DFT results

Crystal & Symmetry & Case & Method & Remark & Result \\
\hline
Ir & Fm$\bar{3}$m & Ti diffusing by the vacancy mechanism, on the Ir sublattice, in a pair with one Ir vacancy & r2SCAN meta-GGA & not checked against measurements; a lower, disordered structure isn't counted & E$_{m}$ (3D) 2.65 eV; energy of the highest solute–vacancy exchange transition state above the lowest-energy solute–vacancy pair 1.67 eV; vacancy–solute binding energy, positive for attraction -0.11 eV \\
diffusion of the Ni vacancy along the Σ5 (210)[001] symmetric tilt grain boundary in fluorite NiSi2 & - & - & DFT (PBEsol) & not checked against measurements & migration activation energy E$_{a}$,m parallel to [001] 1.66 eV; migration activation energy E$_{a}$,m parallel to [1$\bar{2}$0] 1.66 eV; lowest-direction migration energy relative to bulk -0.49 eV; migration barrier in the easiest direction minus the bulk's, plus the segregation energy -1.45 eV \\
theta-TaN & P$\bar{6}$m2 & vacancy-assisted diffusion of substitutional Mn on Ta sites, path: the lowest for long-range travel within one plane & r2SCAN meta-GGA & not checked against measurements & barrier height for migration 3.12 eV; activation volume for migration (positive when the barrier increases with pressure) 3.1 Å³; strain derivative of the migration barrier for biaxial strain in the (001) plane (tensile positive) -176 meV/%; lowest (signed) strain coefficient of the migration energy among orientations, under uniaxial tension along [100] -105 meV/%; maximum strain derivative of the migration barrier over orientations, uniaxial stress along [100] (tensile strain positive) 24 meV/% \\
ZnGaInO$_{4}$ & P2/m & N hopping between interstitial positions, with its cations ordered, path: the lowest for long-range travel along one line, charge -1 & r2SCAN meta-GGA & not checked against measurements & barrier height for migration 1.16 eV \\
diffusion of the Al self-interstitial along the Σ5 (310)[001] symmetric tilt grain boundary in θ-CuAl2 & - & - & r2SCAN meta-GGA & not checked against measurements; may depend on the cell's width & migration activation energy E$_{a}$,m parallel to [001] 1.11 eV; migration activation energy E$_{a}$,m parallel to [1$\bar{3}$0] 1.38 eV \\
WSi2 & I4/mmm & Mg migration by the vacancy mechanism, on Si's site, paired with a vacancy of Si & optB86b-vdW on r2SCAN geometries & not checked against measurements; activation energies built on it missed their lab check & migration barrier within the (001) plane 0.69 eV; upper bound on the migration barrier for three-dimensional diffusion 1.98 eV; energy of the highest solute–vacancy exchange transition state above the lowest-energy solute–vacancy pair 0.39 eV \\
diffusion of the Al interstitial or interstitialcy along the Σ5 (001) twist grain boundary in diamond-cubic Si & - & charge +1 & HSE06 hybrid DFT & not checked against measurements; no finite-size charge correction & migration activation energy E$_{a}$,m parallel to [310] 1.61 eV; migration activation energy E$_{a}$,m parallel to [$\bar{1}$30] 1.67 eV \\
diffusion of the Al vacancy along the Σ9 (221)[1-10] symmetric tilt grain boundary in CsCl-type RuAl & - & - & r2SCAN meta-GGA & not checked against measurements & migration activation energy E$_{a}$,m parallel to [1$\bar{1}$0] 1.62 eV; migration activation energy E$_{a}$,m parallel to [11$\bar{4}$] 2.38 eV \\
MoN & Pnma & Al hopping between interstitial positions, axes b < c < a & HSE06 on r2SCAN geometries & not checked against measurements; the perfect host can distort, which makes this less sure; a hybrid on so coarse a k-mesh is unreliable in a metal & energy barrier for migration parallel to [010] 2.60 eV \\
diffusion of the Ir vacancy along the metastable form of the coincidence interface of IrAl(110) with O-terminated α-quartz SiO2(0001) & - & domain-matched at 10:6 surface unit cells, 0° twist, SiO$_{2}$ carrying strains of 1.4% and -0.6% & DFT (PBEsol) & the same calculation in r2SCAN missed its lab check; an idealized interface; the clean interface may be only metastable & migration activation energy E$_{a}$,m parallel to [001] 3.34 eV; migration activation energy E$_{a}$,m parallel to [1$\bar{1}$0] 2.46 eV; lowest-direction migration energy relative to bulk -2.11 eV; migration barrier in the easiest direction minus the bulk's, plus the segregation energy -3.03 eV \\
Al$_{3}$Pd$_{2}$ & P$\bar{3}$m1 & native Al interstitial (Al$_{\mathrm{i}}$) & RPBE & the same calculation in r2SCAN missed its lab check on diffusion in compounds & basal-plane migration energy 0.76 eV; activation energy for diffusion in the basal plane (formation + migration), stoichiometric crystal at 300 °C 1.30 eV; c-axis migration barrier 0.41 eV; c-axis diffusion activation energy Q, E$_{f}$ + E$_{m}$, stoichiometric composition at 300 °C 0.95 eV \\
diffusion of the interstitial C in bulk L12 Al3Sc & - & - & RPBE & not checked against measurements & migration energy (E$_{m}$) 1.75 eV \\